Calculated properties

Ni6In2N (Fm-3m), (111) surface, 13.0 Å film by r2SCAN+rVV10 => E_surf 1.6 J/m^2
Ti3Ru2 (P4/mmm), (110) surface, 6.5 Å film by HSE12 (remark: doubtful: it includes the strain energy of another functional's geometry) => E_surf 2.8 J/m^2
Ta2WCo9 (P-3m1), (0001) surface, 12.4 Å thick by EAM (force field) => E_surf 2.1 J/m^2
Cu3Au-type CrPt3, (111) surface, 4.5 Å thick by GGA-PBEsol => E_surf 2.1 J/m^2
CaZrIr2Al (I-4m2), (100) surface, 6.3 Å thick by MACE-MPA-0 (machine-learned potential) => E_surf 1.3 J/m^2
LaTlSeTe (R3m), (11-20) surface, 6.7 Å thick by HSE => E_surf 0.6 J/m^2
MoFe4 (I4/m), (100) surface, 9.6 Å film by r²SCAN (remark: doubtful) => E_surf 2.7 J/m^2
CoPt3 (P4/mmm), (110) surface, 7.7 Å thick by GGA-PBEsol => E_surf 2.4 J/m^2